r²SCAN on HSE06 geometries predicts that Al on Si's site next to Al on Si's site in 3C-SiC in F-43m (3C polytype, charge -1, spin 1/2, about C2v symmetry, nucleus: C with 3 Si at 1.85 to 1.87 Å and 1 Al at 2.01 Å, 3.13 Å from the atom with the most spin, mean of 2 alike) (remark: in a test radical the isotropic part was over 25% off the all-electron value) has a ¹³C Fermi contact term a of 23.2 MHz and a dipolar ¹³C hyperfine coupling constant T (A∥ = a_iso + 2T) of 11.9 MHz.
HSE06 gives a substitutional Mn atom in cubic diamond (carbon) (charge 0, spin 1/2, about D2d symmetry, nucleus: C with 4 C at 1.54 to 1.55 Å, 2.96 Å from the atom with the most spin, mean of 4 alike) a ¹³C Fermi contact term a of -1.05 MHz, a dipolar ¹³C hyperfine coupling constant T (A∥ = a_iso + 2T) of 0.90 MHz, a ∫(ρ↑ − ρ↓) dV over the atom's Voronoi cell of -0.001 electrons and a p contribution to the site's PAW-sphere spin magnetisation of -0.001 electrons.